When ScGaAl3N5 (space group Imm2) is calculated with GGA-PBEsol (remark: doubtful), the harmonic mean of the directional hole effective masses is 0.995 m_0.
When Mg$_2$Sb$_2$Se$_3$SI$_2$ (space group Cm, No. 8) is calculated with LDA, the harmonic mean of the directional hole effective masses is 0.635 m_0 and the formation energy referenced to the C2/m phases of MgSbSe$_2$I and MgSbS$_2$I is -2.572 meV atom⁻¹.
We ran rSCAN on NaBO$_2$ (space group I$\bar{4}$2d, No. 122) (remark: doubtful) and found that its harmonic mean of the directional hole effective masses is 1.728 m_0.
We ran GGA-PBEsol on LiCa2PO (space group P4/mmm) and found that its harmonic mean of the directional hole effective masses is 0.163 m_0, its Voigt–Reuss–Hill shear modulus is 56.98 GPa, its modulus of elasticity (Hill average) is 135.2 GPa, its stiffness matrix element C11 is 165.0 GPa and its stiffness matrix element C12 is 35.89 GPa.
When CsKNa2Te2 (space group P-3m1) is calculated with WC, the harmonic mean of the directional hole effective masses is 0.619 m_0.
When Cd$_4$SSe$_2$Te (space group I$\bar{4}$2m, No. 121) is calculated with HISS+SOC, the harmonic mean of the directional hole effective masses is 0.303 m_0.
We ran vdW-DF-C09 on Cs$_2$ZnGeTe$_4$ (space group I$\bar{4}$2m, No. 121) and found that its harmonic mean of the directional hole effective masses is 0.448 m_0.
We ran r²SCAN on MnGa$_2$S$_3$O (space group P1, No. 1) (remark: doubtful) and found that its harmonic mean of the directional hole effective masses is 1.284 m_0.
We ran GGA-PBEsol on Li$_4$SrSb$_2$ (space group R$\bar{3}$m, No. 166) and found that its harmonic mean of the directional hole effective masses is 0.288 m_0, its Voigt–Reuss–Hill shear modulus is 26.95 GPa, its modulus of elasticity (Hill average) is 63.24 GPa, its stiffness matrix element C11 is 80.08 GPa and its stiffness matrix element C12 is 13.32 GPa.
When Mg$_2$CdZnSe$_4$ (space group Cm, No. 8) is calculated with EV93, the harmonic mean of the directional hole effective masses is 0.506 m_0.
We ran WC on MgTiF$_6$ (space group Fm$\bar{3}$m, No. 225) (remark: doubtful) and found that its harmonic mean of the directional hole effective masses is 3.069 m_0.
When ScSb3Ga4O12 (space group P2) is calculated with GGA-PBEsol, the harmonic mean of the directional hole effective masses is 1.261 m_0 and the maximum phonon frequency at Γ (simulation cell) is 742.8 1/cm.
We ran GAM on Pb$_3$CdS$_4$ (space group Pmmm, No. 47) (remark: doubtful) and found that its harmonic mean of the directional hole effective masses is 0.183 m_0.
When Mg$_3$ZnSn$_2$O$_8$ (space group R$\bar{3}$m, No. 166) is calculated with r²SCAN (remark: doubtful), the harmonic mean of the directional hole effective masses is 1.914 m_0.
When Ba$_2$GaTaO$_6$ (space group Fm$\bar{3}$m, No. 225) is calculated with HSE (remark: doubtful), the harmonic mean of the directional hole effective masses is 1.277 m_0.
We ran r²SCAN on MgLaAuP2 (space group P3m1) and found that its harmonic mean of the directional hole effective masses is 0.300 m_0, its Voigt–Reuss–Hill shear modulus is 42.07 GPa, its modulus of elasticity (Hill average) is 107.3 GPa, its stiffness matrix element C11 is 157.0 GPa and its stiffness matrix element C12 is 48.20 GPa.
When LiMgBi (space group R-3m) is calculated with MS-PBEl, the harmonic mean of the directional hole effective masses is 0.142 m_0.
When PbCd$_2$S$_3$ (space group Imm2, No. 44) is calculated with AM05 (remark: doubtful), the harmonic mean of the directional hole effective masses is 1.240 m_0.
We ran r²SCAN on CdHe$_2$SnF$_6$ (space group Fm$\bar{3}$m, No. 225) (remark: doubtful) and found that its harmonic mean of the directional hole effective masses is 1.015 m_0.
We ran r²SCAN+D3(BJ) on InBiSe (space group P2$_1$/m, No. 11) and found that its harmonic mean of the directional hole effective masses is 0.452 m_0.
We ran GGA-PBEsol on MgBeGe$_2$As$_4$ (space group I$\bar{4}$, No. 82) and found that its harmonic mean of the directional hole effective masses is 0.157 m_0, its Voigt–Reuss–Hill shear modulus is 34.45 GPa, its modulus of elasticity (Hill average) is 87.88 GPa, its stiffness matrix element C11 is 95.02 GPa and its stiffness matrix element C12 is 49.29 GPa.
We ran r²SCAN on Li2Ba2PAs (space group P-6m2) and found that its harmonic mean of the directional hole effective masses is 0.381 m_0.
We ran HLE17 on InAlO3 (space group R3m) (remark: doubtful) and found that its harmonic mean of the directional hole effective masses is 1.871 m_0.
When InAl$_4$Sb$_3$As$_2$ (space group I$\bar{4}$m2, No. 119) is calculated with r²SCAN+D3(BJ), the harmonic mean of the directional hole effective masses is 0.202 m_0.
We ran SCAN on Ga$_2$AlP$_2$Sb (space group I$\bar{4}$m2, No. 119) and found that its harmonic mean of the directional hole effective masses is 0.184 m_0.
When La$_3$LuS$_6$ (space group P3m1, No. 156) is calculated with r²SCAN, the harmonic mean of the directional hole effective masses is 0.548 m_0.
When CsScS$_2$ (space group R$\bar{3}$m, No. 166) is calculated with LAK, the harmonic mean of the directional hole effective masses is 0.582 m_0.
When CuAu-ordered CuInS$_2$ is calculated with r²SCAN+D3(BJ)-ATM, the harmonic mean of the directional hole effective masses is 0.235 m_0. When CuInS2 (roquesite, I-42d) is measured, the hole mass is 1.3 m_e (Hall effect).
We ran r²SCAN+D3(BJ)-ATM+SOC on Rb2AuCuSe2 (space group C2/m) and found that its harmonic mean of the directional hole effective masses is 0.432 m_0.
We ran GGA-PBEsol on CsRbLi$_2$S$_2$ (space group P4mm, No. 99) and found that its harmonic mean of the directional hole effective masses is 1.071 m_0, its Voigt–Reuss–Hill shear modulus is 14.96 GPa, its modulus of elasticity (Hill average) is 36.96 GPa, its stiffness matrix element C11 is 49.93 GPa and its stiffness matrix element C12 is 11.41 GPa.
When Cs$_3$BO$_3$ (space group P6$_3$/m, No. 176) is calculated with GGA-PBEsol, the harmonic mean of the directional hole effective masses is 4.909 m_0, the Voigt–Reuss–Hill shear modulus is 4.47 GPa, the modulus of elasticity (Hill average) is 11.71 GPa, the stiffness matrix element C11 is 16.69 GPa and the stiffness matrix element C12 is 9.05 GPa.
When CsK$_2$LiCl$_4$ (space group Cmmm, No. 65) is calculated with LDA (VWN) (remark: doubtful), the harmonic mean of the directional hole effective masses is 1.669 m_0.